DFT results

the dissociation of adsorbed HfBr$_3$ into adsorbed HfBr$_2$ and Br on the Hf/N-terminated HfN(100) surface was studied in optB88-vdW//rev-vdW-DF2 (remark: the same calculation in rev-vdW-DF2 missed its lab check; the program warned about an electronic state), where its activation barrier from the adsorbed reactant equals 0.23 eV.
Within optB88-vdW//rev-vdW-DF2, RhH(PF$_3$)$_2$* → RhH(PF$_3$)* + PF$_3$* on Si-terminated RhSi(011) (MnP type, lattice parameters b < a < c) (remark: the same calculation in rev-vdW-DF2 missed its lab check) is found to have an activation barrier from the adsorbed reactant of 1.25 eV.
the reaction WOCl4* → WCl4* + O* on Si-terminated tetragonal WSi2(112) was studied in r2SCAN+rVV10//rev-vdW-DF2 (remark: the same calculation in rev-vdW-DF2 missed its lab check; the surface itself rearranges; a lower path, on which other bonds change too, may exist; a reactant or product has no intact minimum), where its activation barrier from the adsorbed reactant equals 0.97 eV and its energy of the transition state relative to the gas-phase reactant equals -1.58 eV.
Within RPBE//rev-vdW-DF2, the reaction SiHF3* → SiF3* + H* on Ir(211) (remark: it probably has a faster way to split; DFT didn't follow the whole path; the reactant is unbound in this method, so this means little) is found to have an activation barrier from the adsorbed reactant of 0.90 eV.
Within optB88-vdW//rev-vdW-DF2, the reaction Mo(OH)* → Mo* + OH* on Si-terminated tetragonal MoSi2(112) (remark: the same calculation in rev-vdW-DF2 missed its lab check; the saddle is mainly another motion than the bond's breaking) is found to have an activation barrier from the adsorbed reactant of 1.25 eV.
the dissociation of adsorbed CH$_3$C(CH$_2$)CH$_2$ into adsorbed CH$_3$C(CH)CH$_2$ and H on the Al/Ni-terminated NiAl(110) surface was studied in optB88-vdW//rev-vdW-DF2 (remark: the same calculation in rev-vdW-DF2 missed its lab check), where its activation barrier from the adsorbed reactant equals 0.97 eV.
Within rev-vdW-DF2, Al–ligand bond scission on Al-terminated Al3Ta(110) (Al(CH3CH(CH2)CH3)Cl2* → AlCl2* + CH3CH(CH2)CH3*) (remark: this method missed its lab check; the top lies below the separated reactants or products) is found to have an activation barrier from the adsorbed reactant of 0.56 eV and an energy of the transition state relative to the gas-phase reactant of -1.61 eV.
Within RPBE//rev-vdW-DF2, the dissociation of adsorbed AlF$_2$ into adsorbed AlF and F on W(110) is found to have an activation barrier from the adsorbed reactant of 0.47 eV.
CH$_3$CH(CH$_2$)NCHCNC_ad → CH$_3$C(CH$_2$)NCHCNC_ad + H_ad on δ-Ni$_2$Si (100) (Ni-terminated, axes b < a < c) was studied in rev-vdW-DF2 (remark: this method missed its lab check), where its activation barrier from the adsorbed reactant equals 0.69 eV.
Within rev-vdW-DF2, the reaction SiH2Br* → SiHBr* + H* on Si-terminated C49-TiSi2(021) (axes a < c < b) (remark: this method missed its lab check; the barrier may be too low, as DFT didn't follow the whole path) is found to have an activation barrier from the adsorbed reactant of 0.51 eV.
the dissociation of adsorbed AlHI$_2$ into adsorbed AlHI and I on Cu(111) was studied in rev-vdW-DF2 (remark: this method missed its lab check), where its activation barrier from the adsorbed reactant equals 0.07 eV and its energy of the transition state relative to the gas-phase reactant equals -2.15 eV.
Within rev-vdW-DF2, the reaction Al(acac)(CH3)2* → Al(CH3)2* + acac* on Rh(111) (acac: acetylacetonate) (remark: this method missed its lab check; a bond is so stretched that an adsorbate may be little more than its pieces) is found to have an activation barrier from the adsorbed reactant of 1.10 eV.
Within rev-vdW-DF2, splitting of Ti(NH)F* into TiF* + NH* on the mixed nitrogen/titanium-terminated TiN(100) surface (remark: this method missed its lab check) is found to have an activation barrier from the adsorbed reactant of 2.80 eV.
Within r2SCAN+rVV10//rev-vdW-DF2, the surface reaction CH$_2$CCHCCH_ads → CH$_2$CCH_ads + CHC_ads on RuAl(100), Al termination (remark: the same calculation in rev-vdW-DF2 missed its lab check) is found to have an activation barrier from the adsorbed reactant of 1.47 eV and an energy of the transition state relative to the gas-phase reactant of -1.79 eV.
the reaction Ru(Me-amd)* → Ru(CH3NC(CH3)NCH2)* + H* on Ru/Si-terminated CsCl-type RuSi(110) (Me-amd: N,N'-dimethylacetamidinate) was studied in RPBE//rev-vdW-DF2, where its activation barrier from the adsorbed reactant equals 1.13 eV.
the reaction Ni(EtCp)* → Ni(cyclo[C(CHCH3)CHCHCHCH])* + H* on Ni/Si-terminated NiSi(111) was studied in r2SCAN+rVV10//rev-vdW-DF2 (remark: the same calculation in rev-vdW-DF2 missed its lab check; the barrier may be too low, as DFT didn't follow the whole path), where its activation barrier from the adsorbed reactant equals 0.72 eV.
the reaction CoCp(CO)2* → Co(cyclo[CCHCHCHCH])(CO)2* + H* on Co/Si-terminated CoSi(100) was studied in RPBE//rev-vdW-DF2, where its activation barrier from the adsorbed reactant equals 0.34 eV and its energy of the transition state relative to the gas-phase reactant equals -0.45 eV.
Within r2SCAN+rVV10//rev-vdW-DF2, the reaction RuCp2* → Ru(cyclo[CCHCHCHCH])(Cp)* + H* on Ru(10-11) (remark: the same calculation in rev-vdW-DF2 missed its lab check) is found to have an activation barrier from the adsorbed reactant of 0.38 eV and an energy of the transition state relative to the gas-phase reactant of -1.28 eV.
CO$_2$(ads) → CO(ads) + O(ads) on Si-terminated Mo$_5$Si$_3$(110) was studied in rev-vdW-DF2 (remark: this method missed its lab check), where its activation barrier from the adsorbed reactant equals 0.52 eV and its energy of the transition state relative to the gas-phase reactant equals -0.10 eV.
Within optB88-vdW//rev-vdW-DF2, Al–CH$_3$CH(CH$_2$)CH$_3$ bond scission in Al(CH$_3$CH(CH$_2$)CH$_3$)(Me-amd)* yielding Al(Me-amd)* + CH$_3$CH(CH$_2$)CH$_3$* on RhAl(110) with Al/Rh termination (Me-amd: N,N'-dimethylacetamidinate) (remark: the same calculation in rev-vdW-DF2 missed its lab check) is found to have an activation barrier from the adsorbed reactant of 0.70 eV.
Within r2SCAN+rVV10//rev-vdW-DF2, the reaction CH3C(CH3)OH* → CH3C(CH3)O* + H* on Co(0001) (remark: the same calculation in rev-vdW-DF2 missed its lab check) is found to have an activation barrier from the adsorbed reactant of 0.80 eV.
Within optB88-vdW//rev-vdW-DF2, the reaction Nb(CH3)3Cl2* → Nb(CH3)3Cl* + Cl* on Si-terminated NbSi2(10-12) (remark: the same calculation in rev-vdW-DF2 missed its lab check; the barrier may be too low, as DFT didn't follow the whole path) is found to have an activation barrier from the adsorbed reactant of 0.27 eV and an energy of the transition state relative to the gas-phase reactant of -1.30 eV.
Within optB88-vdW//rev-vdW-DF2, SiCl$_3$F(ads) → SiCl$_3$(ads) + F(ads) on Si-terminated IrSi(011) (axes b < a < c) (remark: the same calculation in rev-vdW-DF2 missed its lab check; the path may rise further; only an estimate, as no saddle converged; further bonds break past the saddle) is found to have an activation barrier from the adsorbed reactant of 0.90 eV and an energy of the transition state relative to the gas-phase reactant of 0.37 eV.
the decomposition of adsorbed BO to adsorbed atomic B and O on silicon-terminated PtSi(011) (b < a < c axis convention) was studied in RPBE//rev-vdW-DF2, where its activation barrier from the adsorbed reactant equals 2.45 eV.
Within r2SCAN+rVV10//rev-vdW-DF2, the reaction CH3NCH* → CH3* + HCN* on Si/Ti-terminated Ti5Si3(0001) (remark: the same calculation in rev-vdW-DF2 missed its lab check; run without spin, with rev-vdW-DF2's change with spin added; the program warned about an electronic state) is found to have an activation barrier from the adsorbed reactant of 1.22 eV.
Within RPBE//rev-vdW-DF2, the reaction SiH3SiH2SiH2* → SiH3SiH2* + SiH2* on Si-terminated CoSi2(111) (remark: a pose with a barely broken bond is lower) is found to have an activation barrier from the adsorbed reactant of 0.24 eV.
splitting of CHNH* into CH* + NH* on the mixed aluminum/scandium-terminated Al$_3$Sc(111) surface was studied in rev-vdW-DF2 (remark: this method missed its lab check), where its activation barrier from the adsorbed reactant equals 0.75 eV.
Within r2SCAN+rVV10//rev-vdW-DF2, the reaction MoH(NH2)Cp2* → MoHCp2* + NH2* on Mo/N-terminated β-Mo2N(001) (remark: the same calculation in rev-vdW-DF2 missed its lab check) is found to have an activation barrier from the adsorbed reactant of 0.60 eV.
the reaction BH2OC(CH3)(CHC(CH3)(O))* → acac* + BH2* on Mo(321) (acac: acetylacetonate) was studied in r2SCAN+rVV10//rev-vdW-DF2 (remark: the same calculation in rev-vdW-DF2 missed its lab check), where its activation barrier from the adsorbed reactant equals 0.47 eV and its energy of the transition state relative to the gas-phase reactant equals -3.57 eV.
the reaction Ti(N(CH3)2)Cl* → TiCl* + N(CH3)2* on Al-terminated γ-TiAl(110) was studied in RPBE//rev-vdW-DF2 (remark: may include the slab's own magnetism), where its activation barrier from the adsorbed reactant equals 1.17 eV.
Within rev-vdW-DF2, the reaction CH3C(CH3)O* → CH3CCH3* + O* on Al-terminated Al3Ti(110) (remark: this method missed its lab check) is found to have an activation barrier from the adsorbed reactant of 0.25 eV and an energy of the transition state relative to the gas-phase reactant of -0.95 eV.
Within r2SCAN+rVV10//rev-vdW-DF2, SiBrI(ads) → SiI(ads) + Br(ads) on Si-terminated Mo$_3$Si(110) (remark: the same calculation in rev-vdW-DF2 missed its lab check) is found to have an activation barrier from the adsorbed reactant of 0.40 eV.